Task: estimate the AM05 result for ZrTiGe2Si2 [C2/m].
Answer: electronic DOS in a window of about ±0.2 eV centered on the Fermi energy 0.587 states/eV per atom

Task: estimate the vdW-DF-C09 result for NbPd2 [Cmcm] (remark: doubtful: it includes the strain energy of another functional's geometry).
Answer: enthalpy of formation -0.41 eV atom⁻¹